DFT results

Task: estimate the r²SCAN+rVV10 result for a shorted SrVO3(001)/BaTiO3(001)/SrVO3(001) MFM stack (tetragonal P4mm ferroelectric, VO2 electrode termination) (abrupt interfaces, cubic-phase perovskite SrVO3 strained to match a single-domain, BaO-terminated film of 17 cation planes) (remark: not checked against measurements).
Answer: ε_zz at the film center (relative to bulk at the same in-plane lattice) -0.7 % and mean out-of-plane polar shift between the cation and anion sublattices in the bulk 0.14 Å

Task: estimate the r²SCAN+rVV10 result for the Ir(001)/P4mm-KNbO3(001)/Ir(001) junction in short circuit (17 cation planes thick, ending in NbO2, fcc Ir strained to fit the film, abrupt single-domain model) (remark: not checked against measurements).
Answer: ε_zz at the film center (relative to bulk at the same in-plane lattice) -1.0 % and mean out-of-plane polar shift between the cation and anion sublattices in the bulk 0.14 Å